Simulation summary

[LAK on r2SCAN geometries] amorphous InGaZnO4 generated with a cooling rate of 3 K/ps, Zn atom (bonded to 4 O; 3.28 Å from the defect) at an O vacancy holding two H (charge +2; as one H on metal and a hydroxyl; the missing O was bonded to 2 In and 1 Zn; nearest metals In at 2.1 Å, Zn at 2.1 Å, In at 2.2 Å, Ga at 2.9 Å and Zn at 3.4 Å) (remark: such values missed their lab check; a learned potential made the glass; the sign means little, as η is near 1): C_Q (e²qQ/h) of ⁶⁷Zn = -21.1 MHz